Simulation summary

r2SCAN run on Sc₃Ag₂Zn₂ [I4mm] finished: rigidity modulus = 43 GPa, Young's modulus of elasticity = 111 GPa
r2SCAN run on TiSn₆O₈ [F4̄3m] finished: rigidity modulus = 17 GPa, Young's modulus of elasticity = 44 GPa